Simulation summary

| compound | symmetry | method | mean Bader charge on calcium atoms [e] | mean Bader charge on platinum atoms [e] | mean Bader charge on gallium atoms [e] |
|---|---|---|---|---|---|
| CaPt2Ga5 | Immm | r²SCAN | 1.45 | -1.50 | 0.31 |